Ho3Cu3Bi4 [I-43d] by GGA-PBE => calculated density 10.71 g/cm³, energy above the convex hull of competing phases 12 meV/atom
Hg$_{3}$CrO$_{2}$F$_{6}$ [R$\bar{3}$m] by r2SCAN+U+rVV10 => calculated density 8.00 g/cm³, energy above the convex hull of competing phases 11 meV/atom
Ho$_{5}$Tl$_{3}$ [Pnma] by r²SCAN => calculated density 10.56 g/cm³, energy above the convex hull of competing phases 47 meV/atom, DOS at E$_{F}$ 0.52 per eV per atom
Ta2OsB2 [P4/mbm] by r²SCAN => calculated density 16.03 g/cm³, energy above the convex hull of competing phases 21 meV/atom, atomization energy per atom 7.98 eV per atom, DOS at E$_{F}$ 0.33 per eV per atom